At the r2SCAN+rVV10 level, the (010) surface of TiCoAs (space group Pnma) (3.7 Å film) shows a surface energy of 2.18 J/m2.